Computed values

[PBEsol ΔSCF on r²SCAN geometries] CuAu-I ordered In0.5Ga0.5As in P-4m2, Si_Ga–Zn_Ga pair, In and Ga in alternate (001) planes (the real alloy is mostly random), charge 0, atom: Si with 4 As at 2.37 to 2.41 Å, part of the defect (remark: such values missed their lab check; one k-point can split like atoms by about 0.3 eV; the frozen core may make Si's shifts 10 to 20% too large): core-level Si 2p binding-energy shift (relative to Si on Ga's site at charge +1) = -0.25 eV
[DD-PBE0 on HSE06 geometries] ordered Hf0.5Zr0.5O2 in Pc, La_Hf–Sc_Hf pair, polar orthorhombic phase, Hf and Zr in alternate (001) planes, charge -1, spin 1/2, about C1 symmetry, nucleus: Hf with 7 O at 2.05 to 2.20 Å, 3.12 Å from the atom with the most spin (remark: this charge is never the stable one): net spin on the atom (in its Voronoi cell) = -0.005 electrons
[transition-state theory with Eckart tunneling on PW6B95-D3(BJ)//ωB97X-D3(BJ)] gas-phase ligand exchange Cu(P(CH3)3)(acac) + SiH3N(CH3)2 → Cu(N(CH3)2)(P(CH3)3) + SiH3OC(CH3)(CHC(CH3)(O)), acac: acetylacetonate (remark: not checked against measurements; in ωB97M-V at 300 °C it's limited by the products' separation, so only an upper bound): log10 of the rate constant in cm³ molecule⁻¹ s⁻¹ (100 °C, high-pressure limit) = -25.9, log10 of the rate constant in cm³ molecule⁻¹ s⁻¹ (200 °C, high-pressure limit) = -22.4, log10 of the rate constant in cm³ molecule⁻¹ s⁻¹ (300 °C, high-pressure limit) = -20.1, log10 of the rate constant in cm³ molecule⁻¹ s⁻¹ (400 °C, high-pressure limit) = -18.9
[HSE] diamond-cubic Ge in Fd-3m, Nb on Ge's site (remark: an unsure finite-size correction; this method missed its lab check on levels): zero phonon line (electron capture at charge 0) = 0.59 eV
[r²SCAN] hafnium(IV) oxide in Pca2_1, C_O–Zr_Hf pair, charge -2, at a 4-fold site of O, C1 symmetry, local vibrational mode: the only one (remark: its lab check passed, but had no case like this): harmonic wavenumber = 860 cm-1, harmonic wavenumber (¹³C in place of ¹²C at the defect's C) = 833 cm-1
[harmonic transition-state theory on rev-vdW-DF2] SiF2I2* → SiF2I* + I* on the Si/Ti-terminated C54-TiSi2(131) surface (lattice parameters a < b < c) (remark: this method missed its lab check on barriers; it probably has a faster way to split; no saddle, as the path falls straight to the products; a reactant or product has no intact minimum): log10 of the backward rate constant in s⁻¹ (300 °C, per site at unit coverages) = 1.5
[r²SCAN] amorphous In-Zn-O with In:Zn = 1:5, O atom (bonded to 1 In and 3 Zn; 3.21 Å from the defect) at an O vacancy holding two H (charge +2; as one H on metal and a hydroxyl; the missing O was bonded to 4 Zn; nearest metals Zn at 1.9 Å, Zn at 2.0 Å, Zn at 2.2 Å, Zn at 2.4 Å and Zn at 2.7 Å) (remark: such values missed their lab check; a learned potential made the glass): quadrupole coupling C_Q of ¹⁷O = -1.78 MHz, field-gradient asymmetry η = 0.61
[transition-state theory on r²SCAN+rVV10] single Ga atom adsorbed on monolayer 1T-ZrS2 (remark: this method missed its lab check on barriers; may depend on the cell and k-mesh): rate per path of hopping in the easiest direction (25 °C) = 6.7e+09 s⁻¹, rate per path of hopping in the easiest direction (100 °C) = 2.1e+10 s⁻¹, rate per path of hopping in the easiest direction (250 °C) = 7.3e+10 s⁻¹
[r²SCAN ΔSCF] amorphous Ga2O3, Ga atom (with a share of the trapped electrons; neighbours O at 1.87, 1.90 and 1.97 Å; nearest metal Ga at 2.49 Å; 1.63 Å from the defect) at an O vacancy (charge 0; the missing O was bonded to 2 Ga; nearest metals Ga at 1.4 Å, Ga at 1.6 Å, Ga at 2.7 Å, Ga at 3.6 Å and Ga at 3.6 Å) (remark: not checked against measurements; a learned potential made the glass): core-level Ga 2p binding-energy shift (relative to its element's mean in the defect-free film) = -0.31 eV
[PBEsol on HSE06 geometries] alpha-quartz GeO2 in P3121, Hf on Ge's site, charge +1, spin 1/2, about C1 symmetry, nucleus: Ge with 4 O at 1.71 to 1.85 Å, 1.85 Å from the atom with the most spin (remark: the isotropic part lacks core polarization): isotropic ⁷³Ge hyperfine coupling a = 8.60 MHz, axial ⁷³Ge hyperfine coupling b (A∥ = a + 2b) = 0.24 MHz
[r²SCAN] Ti replacing Si at the coincidence heterointerface of the tetragonal polymorph of WSi2, (110) face, and the N-terminated (111) face of TiN, substituting on the most compressed Si site, one solute atom per 0.71 nm², matched at 4:9 surface cells, rotated by 0.2°, TiN strained by 1.2% and 0.4% (remark: not checked against measurements; an idealized interface, with no sites tried inside the TiN): segregation energy from a substitutional site in bulk WSi2 (negative if bound) = -2.56 eV
[HSE06 ΔSCF on r²SCAN geometries] wurtzite AlN in P63mc, Sc on Al's site next to a vacancy of Al, charge -3, atom: N with 3 Al at 1.78 to 2.32 Å and 1 Sc at 1.94 Å, 1.9 Å from the defect (remark: such values missed their lab check): core-level N 1s binding-energy shift (relative to the perfect crystal) = -2.91 eV
[r²SCAN] additional Ge atom dissolved in a-SiC:H (42% H), charge 0, mean over cells (remark: the glass is a bond-switching model): net spin moment (at the start of migration) = 0.0 μB, distance from Ge to its nearest atom (at the start of migration) = 1.67 Å, strain energy of the glass (at the start of migration) = 6.20 eV
[one-shot HSE06 on r²SCAN+rVV10 orbitals and geometries] isolated slab with 6 metal-atom layers built from bulk P42/nmc HfO2 in the (101) orientation, indexed on a 3.6 × 3.6 × 5.2 Å cell, with 2 H2O taken up on each face, doped with 1 Si for Hf per 45 Å² cell, dopants in the middle layers (remark: not checked against measurements; sensitive to the arrangement of H; the k-mesh can miss a band edge): ionisation energy (face with the higher vacuum level before doping) = 7.64 eV, ionisation energy (face with the lower vacuum level before doping) = 7.72 eV, electron affinity (face with the higher vacuum level before doping) = 1.73 eV, electron affinity (face with the lower vacuum level before doping) = 1.81 eV, computed band gap (counting any surface states) = 5.92 eV
[r²SCAN+rVV10//rev-vdW-DF2] dissociative loss of I from Al(N(CH3)2)3I* to Al(N(CH3)2)3* + I* on Al/Cu-terminated η2-CuAl(001), with b < c < a (remark: the same calculation in rev-vdW-DF2 missed its lab check): activation barrier from the adsorbed reactant = 1.05 eV
[rev-vdW-DF2//r²SCAN+rVV10] bare h-La2O3(0001) slab, reaction LaCl3(py)2* + 3 H* (on O) → La vacancy holding 3 H + LaCl3(py)2(g) (py = pyridine) at a top La atom (originally bonded to 6 O), 1.20 nm² cell (remark: not checked against measurements; a state may be metastable): desorption energy of the etch product = 2.95 eV